{"compound": "tetragonal InLaZn2Si", "space_group": "I4mm", "method": "r²SCAN", "crystallographic density D_x [g/cm^3]": 6.589, "mean NN distance [Å]": 2.712, "a-axis lattice constant [Å]": 4.388, "c-axis lattice parameter [Å]": 10.80, "average nearest-neighbor distance at the 8-coordinate Zn site [Å]": 2.853}
{"compound": "cubic AuScGe", "space_group": "F-43m", "method": "M06", "calculated direct band gap [eV]": 2.144}
{"compound": "monoclinic SnBa4SiSe8", "space_group": "Pm", "method": "HSE", "calculated direct band gap [eV]": 2.553}
{"compound": "rhombohedral V2TaN3", "space_group": "R32", "method": "HSE", "average DOS within approximately ±0.2 eV of the Fermi level [states/eV per atom]": 0.043}